We ran HSE06 on r²SCAN geometries on a Zn atom (bonded to 4 O at 1.94 to 2.07 Å) in amorphous InGaZnO4 of low density (5.24 g/cm³) (defect-free, quenched sample 4) (remark: such values missed their lab check; a learned potential made the glass) and found that its ⁶⁷Zn NQCC (C_Q) is 20.7 MHz.